Calculated properties

Within DFT-r2SCAN, Cu2IBr4 (P1, No. 1) is found to have a T_Curie of 29 K, a mean-field ordering temperature of 40 K, a paramagnetic Curie temperature θ_p of 40 K and a magnon band width of 39 meV.

ZnCrAsO6 (P42nm) was studied in r2SCAN+U, where its T_Curie equals 69 K, its mean-field ordering temperature equals 87 K, its paramagnetic Curie temperature θ_p equals 87 K, its magnon band width equals 69 meV, its stiffness constant D in the magnon dispersion E = Dq² equals 186 meV Å² and its micromagnetic exchange stiffness equals 0.87 pJ/m.